With DFT-r2SCAN, we obtain for substitutional Si on the P site (site 4 of 6) in AlIn6P6As (space group P1, triclinic) (sublattice concentration 1/12) a lattice constant a of 4.164 Å, a lattice constant b of 7.187 Å, a lattice constant c of 12.52 Å, a mean distance from the doped site to its 4 nearest neighbours of 2.524 Å and a change in volume per atom of 0.762 %. Calculations on a neutral Al vacancy (site 1 of 2) in Al2InYN4 (space group I-4, tetragonal) (40 atoms per supercell, pure elements as reference) with mBEEF (remark: doubtful: it includes the strain energy of another functional's geometry) yield a formation energy of 8.83 eV. With DFT-HSE06, we obtain for Ga2InP3 (space group C2/m, monoclinic) a lattice constant a of 13.34 Å, a lattice constant b of 3.940 Å, a lattice constant c of 11.28 Å, a density of 4.326 g/cm³, a mean distance to the nearest neighbour of 2.319 Å and a β of the conventional cell of 116.0 °. Calculations on a (11-20) slab of Cu5Co2 (space group R-3m, rhombohedral) (slab thickness = 5.0 Å) with DFT-r2SCAN yield a work function of 4.44 eV.